Simulation summary

1. Ca6Mg5Al (C2/m), V_Mg^× (site 3 of 3), supercell size: 24 atoms, reference: pure elements: optB88-vdW (remark: doubtful: it includes the strain energy of another functional's geometry) defect formation energy 0.72 eV